DFT results

Ni_4 on Si(111):CH3, one CH3 per outermost Si atom, putative global minimum, unreacted with the surface by r2SCAN+rVV10 (remark: this method missed its lab check; may include a change of the surface itself; an atom lies within the surface; the flat form isn't level) → energy per atom relative to the bulk metal 0.90 eV, E_b/n relative to isolated gas-phase atoms (positive = bound) 3.95 eV, fragmentation energy, N → 2 + 2 atoms, both fragments adsorbed 2.59 eV